formula & space group & system & theory & hole mass (harmonic mean over directions) [m_e] & energy relative to the unstrained cell [meV/atom] & mean in-plane stress, positive in tension [GPa] \\
\hline
Ca4Bi4O8IBr3 & Cm, #8 & -1.5% (010) biaxial strain, out-of-plane dimension fixed & r²SCAN & 1.707 & 3.608 & -1.700 \\
ScBr2I & C2/m, #12 & biaxial ε∥ = -1.2%, (001) plane & r²SCAN+D3(BJ) & 0.744 & 1.642 & -0.611 \\